Computed values

Crystal  Symmetry  Theory  Result
Hg2SbF7  P2/m  the Bethe-Salpeter equation (on r2SCAN's bands)  BSE-calculated electron–hole binding energy of the lowest-lying spin-singlet exciton 0.827 eV; first bright exciton energy above S1 0.000 meV; splitting between the lowest singlet and the first non-dark singlet 0.000 meV; total oscillator strength of the lowest bright exciton 3.57 per nm³; lowest bright exciton oscillator strength for optimally polarised light 10.7 per nm³; singlet–triplet exchange splitting of the lowest exciton 690.2 meV
Ba2TaN3  C2/c  an optimally tuned hybrid (PBE-based)  tuned amount of Fock exchange in the short range 15.5 %; Wannier function spread (tuning orbital) 2.48 Å²
HgCl·H2O  C2  r2SCAN+D4  heat of formation -0.9 eV per atom
LiNiZnGe  F-43m  phonons alone in r2SCAN, at 300 K  electronic mean free path ℓ at T = 300 K calculated with r²SCAN 10.1 nm
YCo2BeSi  P4/mmm  DFT-r2SCAN  average volume per atom 14 A^3/atom
LiN2  P63/mmc  DFT-PBEsol  300 K nanowire resistivity for a square cross section 8 nm on a side 28.4 micro-ohm cm
BaPb4S5  I4/m  r2SCAN+rVV10  density 6.80 g/cc; formation energy with respect to competing phases 7 meV per atom; cohesive energy 4.02 eV per atom
Sr2NbSbO6  R3  r2SCAN, an upper bound  stabilisation energy of the polar phase relative to the non-polar reference 48.2 meV per atom; energy barrier for polarization reversal 48.2 meV per atom
NaBeF3  C2/c  r2SCAN+rVV10  heat of formation -3.4 eV per atom
PaIrGa2  Cmcm  DFT-PBEsol  magnetic moment per atom 0.0 μB per atom
TiGe2O6  P-31m  DFT-r2SCAN  density 5.57 g/cc; formation energy with respect to competing phases 68 meV per atom; cohesive energy 5.53 eV per atom
Ca2BiVO6  Cmc21  DFT-r2SCAN  optical dielectric constant 3.85; lowest Γ-point optical vibrational wavenumber 71 cm⁻¹; highest zone-centre phonon wavenumber with the longitudinal-optical (LO) correction 876 cm⁻¹; average frequency of the IR-active modes 162 cm⁻¹